Simulation summary

crystal & symmetry & system & method & remark & result \\
\hline
Ca2MgPAs & Cmc21 & +1.6% biaxial strain in the (010) plane & WC & - & volume 24.7 Å³/atom \\
CuIrSnS4 & #74 & - & r2SCAN+D3(BJ) & - & formation energy -0.63 eV/atom \\
Nb2Cu & #140 & - & hybrid DFT (HSE06) & - & density of states within about 0.2 eV of the Fermi level 0.582 states/eV per atom \\
Ti3ReNi2 & P4/mmm & - & MACE-MPA-0 (machine-learned potential) & - & elastic constant C44 48.21 GPa; Poisson's ratio (Hill average) 0.347; longitudinal speed of sound in a polycrystal 5.032 km/s; transverse speed of sound in a polycrystal 2.437 km/s; elastic Debye temperature 337.0 K \\
calcium stannate (CaSnO3) & #148 & uniaxially strained by -2% along [11-20] & DFT (PBEsol) & - & energy relative to the unstrained cell 2.630 meV/atom; uniaxial stress, positive in tension -3.080 GPa \\
TiRu3Al2 & #65 & - & BEEF-vdW & - & density of states within about 0.2 eV of the Fermi level 0.761 states/eV per atom \\
Mg3ZnS2Te2 & #25 & - & DFT (r2SCAN) & - & formation energy -1.16 eV/atom \\
Ti2FeB6 & #166 & - & PET-OMat-S (machine-learned potential) & - & bulk modulus 240 GPa \\
GdYO2F2 & #12 & - & hybrid DFT (HSE06) & - & calculated band gap 6.40 eV \\
Cd2HgSSe2 & #156 & - & LAK & - & calculated smallest direct gap 0.634 eV \\
BaMg2Se3 & #71 & - & PET-OMat-S (machine-learned potential) & - & volume 27.1 Å³/atom \\
La2IrAg & #11 & - & hybrid DFT (HSE06) & - & density of states within about 0.4 eV of the Fermi level 0.581 states/eV per atom \\
barium metaplumbate (BaPbO3) & #148 & - & DFT (r2SCAN) & - & mean electronic relative permittivity 4.477; long-wavelength refractive index (mean over directions) 2.116 \\
Ti2NbTe2 & #139 & - & rVV10 & - & density 6.494 g/cm³; mean distance to the nearest neighbour 2.881 Å; lattice constant a 3.527 Å; lattice constant c 18.24 Å; mean distance from the Ti site to its 9 nearest neighbours 2.912 Å \\
KNaCu2Se2 & P-3m1 & - & hybrid DFT (HSE06) & - & highest zone-centre vibration of the computed cell 207.9 cm⁻¹ \\
Ti4Zr4Bi3Sb & #38 & - & DFT (LDA) & doubtful: it includes the strain energy of another functional's geometry & energy of mixing from TiZrBi and TiZrSb in the I4/mmm structure 2.112 meV/atom \\